Within r2SCAN meta-GGA, a Ti4BN2(130) slab [Cmcm, #63] is found to have a γ_surf of 2.1 J/m2.
Within r2SCAN meta-GGA, a K2ZnSiTe4(110) slab [I-42m, #121] (remark: may be polar) is found to have a γ_surf of 0.7 J/m2.
Within r2SCAN meta-GGA, the (021) surface of Hf5Co [Cmcm] (no spin) is found to have a γ_surf of 2.1 J/m2.
Within r2SCAN meta-GGA, a (01-15)-oriented surface of lead cadmium fluoride PbCdF6 [R-3, #148] (remark: perhaps lowered by a distortion) is found to have a γ_surf of 0.4 J/m2.
a cubic cadmium(II) selenide(331) slab [F-43m, #216] was studied in r2SCAN meta-GGA (remark: may be polar), where its γ_surf equals 0.5 J/m2.
an intermetallic Zr2Ni3Ga5(041) slab [Cmc21, #36] (NM calculation) was studied in r2SCAN meta-GGA, where its γ_surf equals 1.7 J/m2.
Within r2SCAN meta-GGA, the (0001) surface of TlCrS2 [R3m] (remark: may be polar) is found to have a γ_surf of 0.6 J/m2.
Within r2SCAN meta-GGA, an intermetallic LuFe6Sn6(11-20) slab [P6/mmm, #191] is found to have a γ_surf of 1.1 J/m2.
Within r2SCAN meta-GGA, a (111)-oriented surface of sodium calcium phosphide NaCaP [F-43m, #216] (remark: may be polar) is found to have a γ_surf of 0.6 J/m2.
Within r2SCAN meta-GGA, the (102) surface of Cu3SbTe4 [I-42m] is found to have a γ_surf of 0.3 J/m2.
Within r2SCAN meta-GGA, the (201) surface of BaSi(PO4)2 [C2/m] is found to have a γ_surf of 0.8 J/m2.
Within r2SCAN meta-GGA, an intermetallic TiAuAl(11-24) slab [P63/mmc, #194] is found to have a γ_surf of 1.6 J/m2.
Within r2SCAN meta-GGA, the (010) surface of TaW3 [Immm] is found to have a γ_surf of 3.4 J/m2.
a KNaSO4(10-10) slab [P3m1, #156] was studied in r2SCAN meta-GGA (remark: perhaps lowered by a distortion), where its γ_surf equals 0.4 J/m2.
Within r2SCAN+rVV10, a (100)-oriented surface of sodium copper phosphide Na2CuP [Cmcm, #63] is found to have a γ_surf of 0.5 J/m2.
The (110) surface of FeCo3Al2 [P4/mmm] was studied in r2SCAN meta-GGA, where its γ_surf equals 2.4 J/m2.
A (12-30)-oriented surface of scandium manganese copper antimonide Sc2Mn3Cu9Sb7 [P-6, #174] was studied in r2SCAN meta-GGA (remark: perhaps lowered by a distortion), where its γ_surf equals 0.6 J/m2.
Within r2SCAN meta-GGA, a C14 Laves phase ScTc2(10-11) slab is found to have a γ_surf of 2.4 J/m2.
Within r2SCAN+rVV10, a SnI2Cl2(20-1) slab [C2/c, #15] is found to have a γ_surf of 0.1 J/m2.
Within r2SCAN meta-GGA, a δ′-dititanium nitride(101) slab is found to have a γ_surf of 2.6 J/m2.
Within r2SCAN meta-GGA, the (0001) surface of Na2BaMg(PO4)2 [P-3] (remark: may be polar) is found to have a γ_surf of 2.2 J/m2.
Within r2SCAN meta-GGA, a (103)-oriented surface of samarium copper phosphide SmCuP2 [I4/mmm, #139] is found to have a γ_surf of 1.1 J/m2.
Within r2SCAN meta-GGA, a barium metavanadate(011) slab [C222, #21] (remark: may be polar) is found to have a γ_surf of 0.6 J/m2.
Within r2SCAN+rVV10, the (11-20) surface of MgInCl3 [P63/mmc] is found to have a γ_surf of 0.2 J/m2.
Within r2SCAN meta-GGA, the (332) surface of Cr2B [I4/mcm] (no spin) is found to have a γ_surf of 3.8 J/m2.
Within r2SCAN meta-GGA, a cubic lanthanum titanium trioxide(221) slab [Pm-3m, #221] is found to have a γ_surf of 1.3 J/m2.
Within r2SCAN+rVV10, a protactinium(V) chloride(10-1) slab [C2/c, #15] is found to have a γ_surf of 0.2 J/m2.
Within r2SCAN+rVV10, the (110) surface of Ag2Al2Te3S [C2] is found to have a γ_surf of 0.5 J/m2.
Within r2SCAN meta-GGA, a copper thiochromite(210) slab [Fd-3m, #227] is found to have a γ_surf of 0.9 J/m2.
The (110) surface of ScRhTe [F-43m] was studied in r2SCAN+rVV10, where its γ_surf equals 1.3 J/m2.
Within r2SCAN meta-GGA, an YCo3GeB(20-21) slab [P6/mmm, #191] is found to have a γ_surf of 2.1 J/m2.
Within r2SCAN meta-GGA, an intermetallic CePd2Al2(104) slab [P4/nmm, #129] is found to have a γ_surf of 1.4 J/m2.